1. TaWAl2 (space group #6): r2SCAN (remark: metallic, and in good metals electrons carry most of the heat) electronic thermal conductivity by Wiedemann Franz at 300 K (PBEsol) 46 W/(m K), bulk over shear modulus 2.16, longitudinal sound speed 5.21 km/s, transverse sound speed 2.79 km/s, mean sound speed 3.11 km/s, Debye temperature 369 K, minimum lattice thermal conductivity 0.95 W/(m K)
2. Li2PtIn (space group #216): r2SCAN (remark: metallic, and in good metals electrons carry most of the heat) electronic thermal conductivity by Wiedemann Franz at 300 K 82 W/(m K), bulk over shear modulus 3.33, longitudinal sound speed 3.65 km/s, transverse sound speed 1.69 km/s, mean sound speed 1.90 km/s, Debye temperature 226 K, minimum lattice thermal conductivity 0.62 W/(m K)
3. NaCl-type PaAs: r2SCAN (remark: metallic, and in good metals electrons carry most of the heat) electronic thermal conductivity by Wiedemann Franz at 300 K (PBEsol + spin-orbit coupling) 53 W/(m K), bulk over shear modulus 1.93, longitudinal sound speed 4.45 km/s, transverse sound speed 2.46 km/s, mean sound speed 2.74 km/s, Debye temperature 283 K, minimum lattice thermal conductivity 0.62 W/(m K)
4. Y2Rh3Ge (space group #166): r2SCAN (remark: metallic, and in good metals electrons carry most of the heat) electronic thermal conductivity by Wiedemann Franz at 300 K 27 W/(m K), bulk over shear modulus 2.71, longitudinal sound speed 5.02 km/s, transverse sound speed 2.50 km/s, mean sound speed 2.80 km/s, Debye temperature 320 K, minimum lattice thermal conductivity 0.82 W/(m K)
5. YSc2MgO (space group #123): r2SCAN (remark: metallic, and in good metals electrons carry most of the heat) electronic thermal conductivity by Wiedemann Franz at 300 K 21 W/(m K), bulk over shear modulus 1.44, longitudinal sound speed 6.54 km/s, transverse sound speed 3.93 km/s, mean sound speed 4.34 km/s, Debye temperature 480 K, minimum lattice thermal conductivity 1.1 W/(m K)
6. HfTiIr2 (space group P4/mmm): r2SCAN (remark: metallic, and in good metals electrons carry most of the heat) electronic thermal conductivity by Wiedemann Franz at 300 K 31 W/(m K), bulk over shear modulus 2.83, longitudinal sound speed 4.65 km/s, transverse sound speed 2.28 km/s, mean sound speed 2.56 km/s, Debye temperature 302 K, minimum lattice thermal conductivity 0.80 W/(m K)
7. ScRhSi (space group #62): r2SCAN (remark: metallic, and in good metals electrons carry most of the heat) electronic thermal conductivity by Wiedemann Franz at 300 K 16 W/(m K), bulk over shear modulus 1.93, longitudinal sound speed 6.62 km/s, transverse sound speed 3.66 km/s, mean sound speed 4.08 km/s, Debye temperature 483 K, minimum lattice thermal conductivity 1.2 W/(m K)
8. Nb2GaC (space group R-3m): r2SCAN (remark: metallic, and in good metals electrons carry most of the heat) electronic thermal conductivity by Wiedemann Franz at 300 K 22 W/(m K), bulk over shear modulus 2.28, longitudinal sound speed 6.06 km/s, transverse sound speed 3.19 km/s, mean sound speed 3.56 km/s, Debye temperature 434 K, minimum lattice thermal conductivity 1.2 W/(m K)